{"compound": "HfC", "system": "film, in (001) orientation,, ≈12 Å thick, Hf → Ti substitution at the outermost Hf sites", "method": "DFT-PBE", "mean density of states in a window of roughly ±0.2 eV centred on EF [states/eV per atom]": 0.178}
{"compound": "CuSnO2", "space_group": "P4mm", "method": "DFT-PBE", "mean density of states in a window of roughly ±0.2 eV centred on EF [states/eV per atom]": 0.478, "Fermi-surface average of vF [10⁵ m/s]": 3.092}
{"compound": "Al₂CoCu", "space_group": "P4/mmm", "system": "(110) surface, d_slab = 8.0 Å", "method": "DFT (LDA)", "mean density of states in a window of roughly ±0.2 eV centred on EF [states/eV per atom]": 0.550}
{"compound": "NiCuAl₂", "space_group": "P4/mmm", "system": "(110) surface, d_slab = 6.1 Å", "method": "DFT-PBE", "mean density of states in a window of roughly ±0.2 eV centred on EF [states/eV per atom]": 0.412}
{"compound": "NbW₃S₄Se₄", "space_group": "Cm", "system": "freestanding sheet, 1-layer", "method": "DFT (LDA)", "mean density of states in a window of roughly ±0.2 eV centred on EF [states/eV per atom]": 0.367}
{"compound": "TiN", "system": "(110) surface, d_slab = 6.0 Å", "method": "DFT-PBE", "mean density of states in a window of roughly ±0.2 eV centred on EF [states/eV per atom]": 0.521}
{"compound": "L11 NiCu", "system": "(101̄0) surface, d_slab = 4.4 Å", "method": "DFT-PBE", "mean density of states in a window of roughly ±0.2 eV centred on EF [states/eV per atom]": 1.158, "electron spin polarization in an energy window around EF [%]": -62.37, "maximum local spin moment [Bohr magnetons]": 0.638}
{"compound": "B20 PtAl", "space_group": "P213", "method": "DFT-r2SCAN", "remark": "doubtful", "mean density of states in a window of roughly ±0.2 eV centred on EF [states/eV per atom]": 0.174}
{"compound": "FeNiB₂", "space_group": "I4̄m2", "system": "(100) surface, d_slab = 7.4 Å", "method": "DFT-PBE", "mean density of states in a window of roughly ±0.2 eV centred on EF [states/eV per atom]": 0.573, "electron spin polarization in an energy window around EF [%]": -25.54, "maximum local spin moment [Bohr magnetons]": 1.688}
{"compound": "fluorite-type PtAl₂", "system": "(111) surface, d_slab = 13.6 Å", "method": "MS2", "remark": "doubtful", "mean density of states in a window of roughly ±0.2 eV centred on EF [states/eV per atom]": 0.433}
{"compound": "LiSc", "space_group": "P4/nmm", "method": "BLYP", "mean density of states in a window of roughly ±0.2 eV centred on EF [states/eV per atom]": 1.204}
{"compound": "Fe2P-type Pt₂Ge", "method": "DFT-PBEsol", "mean density of states in a window of roughly ±0.2 eV centred on EF [states/eV per atom]": 0.224}
{"compound": "NaCl-type YSb", "system": "(001) surface, d_slab = 15.3 Å", "method": "DFT-PBE", "mean density of states in a window of roughly ±0.2 eV centred on EF [states/eV per atom]": 0.125}
{"compound": "CoNi₂Si₆", "space_group": "Immm", "method": "DFT (LDA)", "mean density of states in a window of roughly ±0.2 eV centred on EF [states/eV per atom]": 0.154}
{"compound": "VS₂", "space_group": "P3̄m1", "system": "freestanding sheet, 3-layer-thick film", "method": "DFT (LDA)", "mean density of states in a window of roughly ±0.2 eV centred on EF [states/eV per atom]": 0.680}
{"compound": "PtNiGeSi", "space_group": "P2₁/m", "system": "(010) surface, d_slab = 3.6 Å", "method": "DFT-r2SCAN", "remark": "doubtful", "mean density of states in a window of roughly ±0.2 eV centred on EF [states/eV per atom]": 0.326}
{"compound": "FeSi-type CrSi", "system": "(001) surface, d_slab = 6.8 Å", "method": "DFT-PBE", "remark": "doubtful", "mean density of states in a window of roughly ±0.2 eV centred on EF [states/eV per atom]": 0.893}
{"compound": "NbSSe", "space_group": "P3̄m1", "system": "freestanding sheet, 4-layer-thick film", "method": "PBE+D3(BJ)", "mean density of states in a window of roughly ±0.2 eV centred on EF [states/eV per atom]": 0.868}
{"compound": "RhNiAl2", "space_group": "P4/mmm", "system": "(110) surface, 4.1 Å film", "method": "optB88-vdW", "mean density of states in a window of roughly ±0.2 eV centred on EF [states/eV per atom]": 0.558}
{"compound": "SrAuSi3", "space_group": "I4mm", "system": "(100) surface, 6.7 Å film", "method": "DFT-PBE", "remark": "doubtful", "mean density of states in a window of roughly ±0.2 eV centred on EF [states/eV per atom]": 0.524}
{"compound": "Sn₂Si₃CGe₄", "space_group": "Imm2", "system": "(010) surface, d_slab = 4.0 Å", "method": "DFT-PBE", "remark": "doubtful", "mean density of states in a window of roughly ±0.2 eV centred on EF [states/eV per atom]": 0.343}
{"compound": "Ag₃Pt", "space_group": "Pm3̄m", "method": "DFT-r2SCAN", "remark": "doubtful", "mean density of states in a window of roughly ±0.2 eV centred on EF [states/eV per atom]": 0.258}
{"compound": "ordered Ba₀.₅Sr₀.₅", "system": "film, in (010) orientation,, t_film ≈ 13 Å, surface ∥ parent {110}_cubic, outermost Ba → La", "method": "DFT-PBEsol", "mean density of states in a window of roughly ±0.2 eV centred on EF [states/eV per atom]": 1.598}
{"compound": "tetragonal CsO₂", "space_group": "I4/mmm", "system": "(100) surface, d_slab = 11.2 Å", "method": "DFT-r2SCAN", "mean density of states in a window of roughly ±0.2 eV centred on EF [states/eV per atom]": 2.268}